HSE06 run on monoclinic InGaZnO₄ (IGZO) in #10, lithium-fluorine pair (Li_{Zn}–Fᵢ), Ga and Zn ordered in rows, charge -1, spin 1/2, about C1 symmetry, nucleus: Zn with 5 O at 1.97 to 2.12 Å, 2.12 Å from the atom with the most spin (remark: the isotropic part lacks core polarization) finished: ⁶⁷Zn principal hyperfine coupling constant (smallest in magnitude) = -17.8 MHz, principal component of A(⁶⁷Zn) with the second-largest absolute value = -20.7 MHz, largest-magnitude principal value of the ⁶⁷Zn hyperfine tensor = -21.8 MHz